DFT results

crystal	symmetry	case	theory	result
Sc3Ti2Ge3	P63/mcm	-	r²SCAN	density 5.06 g/cm³; energy above competing phases 2 meV/atom; cohesive energy 4.99 eV/atom; states at Fermi level 0.48 per eV per atom
Sc₃Mg₁₂Si	P2₁/m, monoclinic	-	r²SCAN	formation energy -0.09 eV/atom
FeSb₈(BF₄)₇F₃₆	Cm, monoclinic	(100)-oriented surface	r2SCAN+rVV10	surface energy 0.13 J/m2
TaNTe	P4/nmm, tetragonal	-	r²SCAN	formation energy -0.66 eV/atom